DFT results

At the BEEF-vdW level, La2Co2CSi2 [C2/m] shows a calculated electronic band gap of 0.00 eV.
According to r²SCAN-L, AgGaS4Zn2 [C2, no. 5] has a calculated electronic band gap of 1.48 eV.
According to HSE06, Ti2Ni4ZnAl [P-3m1] (-1.2% uniaxial strain along [1-100]) has a calculated electronic band gap of 0.00 eV.
According to r²SCAN, Nb2Ru5 [R-3m, no. 166] has a calculated electronic band gap of 0.00 eV.